According to ωB97M-V/C-PCM//B3LYP-D4, the aqueous cleavage of the Si-Sb bond of SiH2(OH)-SbH2 (a cluster model of antimony-doped silicon) by OH⁻ with N(CH3)4⁺ (direct mechanism with no adduct intermediate, 3 additional explicit waters, preformed etchant complex at 1 mol/L) (remark: this method missed its lab check) has a Gibbs energy of the reactant complex relative to the separated reactants (25 °C) of -25.7 kJ/mol, a Gibbs energy of the first transition state relative to the separated reactants (Si-O forms, Si-Sb breaks and 2 H transfers, 25 °C) of 20.2 kJ/mol, a Gibbs energy of the intermediate relative to the separated reactants (with the bond broken and a new group on the center, 25 °C) of -76.7 kJ/mol, a Gibbs energy of the second transition state relative to the separated reactants (H transfer, 25 °C) of -45.8 kJ/mol and a Gibbs energy of the product complex relative to the separated reactants (25 °C) of -84.0 kJ/mol.
According to HSE06, interstitial oxygen near the 4H-SiC(0001)/Al2O3 interface (0.4 Å into the amorphous Al2O3 from interface 2, the C face, (000-1), of 4H-SiC against Al2O3, bonded to 3 Si at charge +2, bonded to 2 Al + 1 C at charge -2) (remark: one site in one model; includes a wider rearrangement of the stack; the defect moves or rebonds away from this site; its depth differs with its charge; this method missed its lab check; includes rebonding) has a mass-weighted displacement ΔQ between the charge states (+2/-2) of 21.6 amu^½ Å.
According to rev-vdW-DF2, an ordered monolayer of the carboxylic acid C7H6O2 (R-COOH → RCOO* + ½ H2, R = phenyl) on pristine Ag(111) (packing density 3.47 molecules/nm², 1 per supercell) (remark: this kind of calculation missed its lab check; such changes were mostly too negative) has a change in work function on coating of -0.61 eV.
At the optB88-vdW//rev-vdW-DF2 level, the reaction TiCp(NH)Cl3* → Ti(HCl)CpNCl2* on N/Ti-terminated TiN(100) (remark: this method puts whole depositions too far uphill) shows a reaction energy (each species adsorbed separately) of 1.90 eV.
According to a mean-field microkinetic model on RPBE//rev-vdW-DF2 (worse than guessing on published processes), the thermal ALD process for Ti5Si3 with TiCl4 as the first precursor and SiH3Cl as the second reactant on Si- and Ti-co-terminated Ti5Si3(0001) (doses: 10 Pa for 2 s then 100 Pa for 10 s, with 5 s purges) (remark: this model missed its lab check; some by-products' volatility is assumed; etching; that may be false, as this functional puts deposition too far uphill; the amount may depend on the film's assumed reach; etching may be this functional's error) has a net Si growth per cycle (400 °C) of -5.6 atoms/nm² and a net Ti growth per cycle (400 °C) of -9.4 atoms/nm².
At the harmonic transition-state theory on rev-vdW-DF2 level, H2* dissociation to 2 H* on Ru(0001) + 3.1 Me-amd/nm² (1.59 nm² cell, Me-amd: N,N'-dimethylacetamidinate) (remark: this method missed its lab check on clean surfaces' barriers; no saddle was found on the path) shows a log10 of the backward rate constant in s⁻¹ (300 °C, per site at unit coverages) of 6.2 and a log10 of the reaction probability per collision from the gas (300 °C, if the layer doesn't block it) of 0.0.
At the HSE06 level, the V_Zn defect in zinc-blende ZnS (spin magnetic moments of 1 and 0 μB in charge states -1 and -2, respectively) (remark: one charge is never the lowest (negative U); such values missed their lab check) shows a relaxation energy (charge -1, from the geometry of charge -2) of 0.26 eV, a Huang Rhys factor (charge -1, from the geometry of charge -2) of 14, an effective phonon energy (charge -1, along the -1/-2 configuration coordinate) of 15 meV, a relaxation energy (charge -2, from the geometry of charge -1) of 0.40 eV, a Huang Rhys factor (charge -2, from the geometry of charge -1) of 20 and an effective phonon energy (charge -2, along the -1/-2 configuration coordinate) of 18 meV.
At the RPBE//r2SCAN+rVV10 level, the reaction I(g) → I(surface) on Si(100)-p(2×2) + 6.8 I/nm², adsorbed on the bare buckled-dimer surface (1.18 nm² slab cell) (remark: r2SCAN+rVV10 missed its lab check on metals) shows a mean reaction energy (from zero up to this coverage) of -2.29 eV.
According to HSE06 on r2SCAN geometries, an O atom (bonded to 1 In and 3 Zn; 3.19 Å from the defect) at an O vacancy holding one H (charge +1; as H on metal; the missing O was bonded to 1 In and 3 Zn; nearest metals Zn at 2.1 Å, Zn at 2.2 Å, Zn at 2.4 Å, In at 2.4 Å and Zn at 3.1 Å) in indium zinc oxide (amorphous, 1 In per 5 Zn) (remark: such values missed their lab check; a learned potential made the glass; the sign means little, as η is near 1) has a quadrupole coupling C_Q of ¹⁷O of 1.70 MHz.
According to r²SCAN, a Ga atom (bonded to 5 O; 3.54 Å from the defect) at an O vacancy holding two H (charge 0; as two H on metals; the missing O was bonded to 3 Ga; nearest metals Ga at 1.8 Å, Ga at 2.1 Å, Ga at 2.2 Å, Ga at 3.1 Å and Zn at 3.4 Å) in gallium zinc oxide (amorphous, 5 Ga per 1 Zn) (remark: not checked against measurements; a learned potential made the glass; with the core hole its sign may differ) has an initial-state Ga 1s binding-energy shift (relative to its element's mean in the defect-free film) of -0.15 eV and an initial-state Ga 1s binding-energy shift (relative to the same atom without the defect) of 0.08 eV.
According to rev-vdW-DF2//r2SCAN+rVV10, the reaction Fe* + 2 Cl* + CH4(g) → Fe vacancy + FeCl(CH3)(g) + HCl(g) at a top Fe atom (originally bonded to 5 Cl) on FeCl2 surface with (10-14) orientation (1.50 nm² slab cell) (remark: r2SCAN+rVV10 missed its lab check on which materials etch; includes a rearrangement of the surface; its electronic state is in doubt; the vacancy's form may be peculiar to r2SCAN+rVV10) has an overall reaction energy per atom removed of 3.47 eV.
At the r2SCAN+rVV10 level, the band of the Mo-S stretch of S bonded to Ge and Mo (one mode per cell) at the reacting site after the step S-H* + MoO2Cl2 → S-MoO2Cl* + HCl on Ge(100)-(2×1), with one SH and one H on each dimer, and every SH on the same side of the row (1.3 nm² cell) (remark: the product may have lower forms) shows a harmonic wavenumber of 450 cm-1 and a harmonic wavenumber with D in place of H of 450 cm-1.